Calculated properties

[PBEsol on r²SCAN+rVV10 geometries] shorted capacitor of polar (Pca21) Hf0.5Zr0.5O2 (001) on Ti-ended TiN(111) and under RuAl(110), 8 cation planes thick, ordered alloy, rock-salt TiN and CsCl-type RuAl strained to fit the film, abrupt single-domain model, polarization counted from cubic fluorite (remark: not checked against measurements; such voltages were far off in lab checks, mostly with the wrong sign): built-in voltage (top electron barrier minus bottom, at zero displacement field) = 0.92 V